DFT results

Q: What does r²SCAN+rVV10 give for SrTl2Cl4 (I4/mmm, tetragonal)?
A: The mean atomic volume is 28 Å³/atom.

Q: What does r2SCAN give for BaAlSi (P213)?
A: The mean atomic volume is 28 Å³/atom.